DFT results

quartz (SiO2) (P3_221), B_{Si}–S_{O}, charge +2, spin 1/2, about C1 symmetry, nucleus: S with 1 O at 1.58 Å and 1 Si at 2.36 Å, part of the defect and with the most spin / DFT-HSE06 (remark: the sign means little, as η is near 1) / ³³S nuclear quadrupole coupling constant -36.4 MHz / quadrupolar asymmetry parameter ηQ 0.99
cubic GaAs, Ga_{As}–S_{As}, charge 0, spin 1/2, about C1 symmetry, nucleus: S with 4 Ga at 2.43 to 2.52 Å, part of the defect, 4.06 Å from the atom with the most spin / DFT-HSE06 (remark: sensitive to the k-mesh) / ³³S nuclear quadrupole coupling constant 4.78 MHz / quadrupolar asymmetry parameter ηQ 0.15 / integrated spin magnetization in the atom's Voronoi volume -0.001 electrons
monoclinic HfO2, S_{O}–S_{O}, charge +1, spin 1/2, on the O site with 3 Hf at a mean 2.08 Å and the O site with 3 Hf at a mean 2.08 Å, about C1 symmetry, nucleus: S with 4 Hf at 2.40 to 3.08 Å and 1 S at 2.54 Å, part of the defect, 2.54 Å from the atom with the most spin / PBEsol on HSE06 geometries (remark: this charge is never the stable one) / ³³S nuclear quadrupole coupling constant -17.3 MHz / integrated spin magnetization in the atom's Voronoi volume 0.286 electrons
Si-I, Bi_{Si}–S_{Si}, charge 0, spin 1/2, about Cs symmetry, nucleus: S with 3 Si at 2.30 to 2.33 Å, part of the defect, 2.33 Å from the atom with the most spin / DFT-HSE06 (remark: probably depends on the cell's size) / ³³S nuclear quadrupole coupling constant 27.2 MHz / quadrupolar asymmetry parameter ηQ 0.01 / integrated spin magnetization in the atom's Voronoi volume 0.035 electrons / atomic s spin population ρs (PAW sphere) 0.027 electrons / l = 1 component of the spin population in the atom's PAW sphere -0.002 electrons / atomic d spin population ρd (PAW sphere) 0.003 electrons
wurtzite AlN, S_{N}–Zr_{Al}, charge +1, spin 1/2, about Cs symmetry, nucleus: S with 3 Al at 2.20 Å and 1 Zr at 2.44 Å, part of the defect, 2.44 Å from the atom with the most spin / r2SCAN on HSE06 geometries / ³³S nuclear quadrupole coupling constant 2.90 MHz / integrated spin magnetization in the atom's Voronoi volume 0.068 electrons
BN (F-43m), S_{N}–V_{B}, charge +1, spin 1/2, about Cs symmetry, nucleus: S with 3 B at 1.88 to 1.89 Å, part of the defect, 2.37 Å from the atom with the most spin / r2SCAN on HSE06 geometries (remark: may be spin-contaminated) / ³³S nuclear quadrupole coupling constant -14.5 MHz / integrated spin magnetization in the atom's Voronoi volume 0.052 electrons